Computed values

ordered Sn0.5Ge0.5 (space group Imm2, No. 44)
functional: SCAN
remark: doubtful
D(E) averaged from about 0.4 eV below to about 0.4 eV above E_F: 0.120 states/eV per atom

ordered In1.5Al1.5N2P (space group P3m1, No. 156), neutral In vacancy (V_{In}) (site 2 of 3), calculated in a cell of 36 atoms
functional: rSCAN
D(E) averaged from about 0.4 eV below to about 0.4 eV above E_F: 0.108 states/eV per atom